compound	space group	case	method	remark	electron effective mass [m0]	lab value
HfZr2SnO8	I-42m, tetragonal	-	GGA-PBEsol	-	0.72	-
ordered GeS0.25Se1.75	C2, monoclinic	-	GGA-PBE	-	1.58	-
calcite-type CdCO3	-	+1.5% (0001) biaxial strain	rVV10	-	0.52	-
InGaAl2N4	P-6m2, hexagonal	under an applied pressure of 8 GPa	GGA-PBEsol	-	0.19	-
Hf3ZrO8	P1	-	GGA-PBE	-	1.95	-
WMoS3Se	-	sheet, -0.8% uniaxial strain in its plane, at right angles to a shortest lattice vector	r²SCAN	-	0.40	-
GaB2N2P	P3m1, trigonal	under an applied pressure of 15 GPa	GGA-PBEsol	-	0.39	-
CuMnO2	P-1	-	TPSS	-	0.88	-
AgLaO2	R-3m, rhombohedral	-	LDA	-	0.38	-
SnGeO2	P4/nmm	-	rev-vdW-DF2	-	0.29	-
MgZnSnO4	Imma, orthorhombic	-	LDA	-	0.22	-
MgPbGe2N4	Cm, monoclinic	under an applied pressure of 2 GPa	GGA-PBE	-	0.57	-
ordered CdS0.8Se0.2	R3m, rhombohedral	under an applied pressure of 2 GPa	vdW-DF-C09	-	0.11	-
HfS2	P6_3mc, hexagonal	-	GLLB-SC	-	0.68	-
monoclinic HfO2	P21/c	-3% biaxial strain in the (001) plane	GGA-PBEsol	-	1.42	-
InGa2AlTe4	P3m1, trigonal	-	PBE+D3(BJ)	doubtful: the gap is so narrow that the bands may be inverted	0.28	-
Cs2AlGaS4	C2	-1.2% biaxial strain in the (001) plane	r²SCAN	-	0.40	-
In2GeSiO7	Cm, monoclinic	-1% (001) biaxial strain	GGA-PBEsol	-	0.30	-
Sr2SeSO2	Cc	-	r²SCAN	-	0.70	-
Ga3AlAs3Sb	Pmm2, orthorhombic	-	r²SCAN	doubtful	0.06	-
ordered ZnSe0.4Te0.6	R3m, rhombohedral	-2% (10-10) biaxial strain	GGA-PBE	-	0.09	-
vacancy-ordered double perovskite K2SnBr6	Fm-3m, cubic	-	r2SCAN+rVV10	-	0.37	-
natisite-type Li2TiGeO5	-	under an applied pressure of 5 GPa	GGA-PBEsol	doubtful	2.57	-
RbAgO	I4/mmm	-1.5% biaxial strain in the (100) plane, other dimensions held	GLLB-SC	-	0.63	-
YAlIn2N4	Pmm2, orthorhombic	-	r²SCAN	-	0.13	-
Hf2TiS6	C2/m	+1% biaxial strain in the (001) plane	r2SCAN+D3(BJ)	doubtful	0.82	-
YSc4InN6	Cm, monoclinic	-	r²SCAN	-	0.30	-
21R-SiC	R3m	-	GGA-PBE	-	0.52	SiC (α, wurtzite, P63mc): electron mass 0.6 m_e
Pb3Ti2SiO9	P4/mmm, tetragonal	under an applied pressure of 5 GPa	GGA-PBEsol	-	0.61	-
In2Ga5As7	P1	-	r²SCAN	-	0.03	-
Ca3Sn2O7	Cmcm, orthorhombic	-	GGA-PBEsol	-	0.42	-
InB2N3	Cm, monoclinic	-	GGA-PBE	-	0.54	-